Crystal  System  Functional  Remark  Calculated thin-slab energy gap at the reaction saddle point, taking surface states into account [eV]
a-SiO2 with 4.1 surface OH sites per nm²  etch step (*O)3SiF + HCl(g) + NH3(g) → (*O)2SiClF + *OH + NH3(g) (HCl breaking the Si-O back bond, with NH3 as the proton's relay), at the Si that starts bonded to F at 1.58, O at 1.60, O at 1.61 and O at 1.63 Å, whose 1.63 Å bond breaks, 1.45 nm² cell  HSE06-D3(BJ)//r2SCAN+rVV10  one patch of a glass that a learned potential made; one site of one small amorphous model; the reference surface relaxed to a lower form; the saddle covers only a later part of the step; the surface is metastable, as it has a lower form  7.15